DFT results

When SnGeC$_2$ (space group Amm2) is calculated with r2SCAN, the enthalpy of mixing ΔH$_{mix}$ from the Cmmm end members GeC and SnC is 49.18 meV atom⁻¹.

When La$_5$In$_3$(101) surface (space group I4/mcm) (8.3 Å thin film) is calculated with r2SCAN, the ⟨d$_{NN}$⟩ is 3.256 Å, the film thickness (nucleus to nucleus) is 6.575 Å and the closest atom–atom distance is 3.027 Å.